formula; case; theory; remark; result
TiO2 in the anatase structure with Ti-site substitution of 1 Hf per 8 f.u.; single-domain P-42m film, (001) orientation, biaxial strain of 0%, a ≤ b along the ideal anatase axes, fixed cell at 0 K; r²SCAN+rVV10 with PBEsol's Born charges and ε∞; this method missed its lab check; "mean static permittivity 55.9; static permittivity normal to the film 25.1; static permittivity along a 71.3; static permittivity along b 71.3; static permittivity along c 25.1"
amorphous mixed oxide of indium, gallium and zinc in the atomic proportions 1:3:6; "Zn atom (neighbours O at 1.88, 1.93 and 2.04 Å; H at 1.74 Å; nearest metal Zn at 2.96 Å; 1.74 Å from the defect) at interstitial H (charge 0; as H on metal; nearest metals Zn at 1.7 Å, Zn at 1.7 Å, Ga at 2.8 Å, Zn at 2.8 Å and Zn at 3.1 Å)"; LAK on r²SCAN geometries; "a learned potential made the glass; the structure isn't a minimum in HSE06; the isotropic part lacks core polarization; this form is never the stable one in HSE06"; "isotropic ⁶⁷Zn hyperfine coupling -59.3 MHz; principal ⁶⁷Zn hyperfine value (smallest in size) -48.8 MHz; principal ⁶⁷Zn hyperfine value (middle in size) -51.8 MHz; principal ⁶⁷Zn hyperfine value (largest in size) -77.4 MHz"